First-principles data

Calculations on In3Au3Ni3Pd [P3m1, No. 156] (-1.6% biaxial strain in the (0001) plane) with r2SCAN+rVV10 yield a mean density of states in a window of roughly ±0.2 eV centred on E_F of 0.484 states/eV per atom.

With rSCAN, we obtain for Al3Ag2 [I4/mmm, No. 139] (on the lattice of Ru2Al3) a mean density of states in a window of roughly ±0.2 eV centred on E_F of 0.380 states/eV per atom.

With N12, we obtain for CoTaScSi2 [C2/m, No. 12] (on the lattice of ScZrCoSi2) a mean density of states in a window of roughly ±0.2 eV centred on E_F of 0.734 states/eV per atom.

With DFT-PBEsol, we obtain for ReFe2Al [F-43m] (on the lattice of MnFe2Al) a mean density of states in a window of roughly ±0.2 eV centred on E_F of 0.844 states/eV per atom, an average Fermi velocity of 2.158 10⁵ m/s, a spin polarization P close to the Fermi level of -19.26 %, a VRH shear modulus G of 92.71 GPa, a Hill-averaged Young's modulus of 249.7 GPa and an elastic constant C11 of 324.0 GPa.

With vdW-DF-cx, we obtain for Ti2ZrSe6 [C2/m, No. 12] a mean density of states in a window of roughly ±0.2 eV centred on E_F of 0.203 states/eV per atom.

With DFT-PBEsol, we obtain for ordered Sn0.2Ge0.8 [R-3m, No. 166] a mean density of states in a window of roughly ±0.2 eV centred on E_F of 0.122 states/eV per atom.

Calculations on Sr3PtIn3Sn2 [P-62m] (-1% uniaxial strain along [0001]) with DFT-PBEsol yield a mean density of states in a window of roughly ±0.2 eV centred on E_F of 0.383 states/eV per atom, a strain-induced change in total energy of 0.624 meV/atom and a uniaxial stress (+ tensile, − compressive) of -0.766 GPa.

Calculations on IrLaGe3 [I4mm, No. 107] with r2SCAN+rVV10 yield a mean density of states in a window of roughly ±0.2 eV centred on E_F of 0.285 states/eV per atom.

Calculations on Ti2SiMoC4 [C2/m] with optB88-vdW yield a mean density of states in a window of roughly ±0.2 eV centred on E_F of 0.320 states/eV per atom.

With DFT (r2SCAN), we obtain for Lu2AsTe [P63/mmc] a mean density of states in a window of roughly ±0.2 eV centred on E_F of 0.407 states/eV per atom, a VRH shear modulus G of 52.46 GPa, a Hill-averaged Young's modulus of 129.0 GPa, an elastic constant C11 of 135.4 GPa, an elastic constant C12 of 44.29 GPa and an elastic constant C13 of 54.21 GPa.

With DFT (r2SCAN), we obtain for Pd6AuCu3 [C2, No. 5] (remark: doubtful: the average over energy may be far from the value at the Fermi level itself, and can even change the other way) a mean density of states in a window of roughly ±0.2 eV centred on E_F of 0.917 states/eV per atom.

Calculations on NbMo5 [P-3m1] with rev-vdW-DF2 yield a mean density of states in a window of roughly ±0.2 eV centred on E_F of 0.537 states/eV per atom.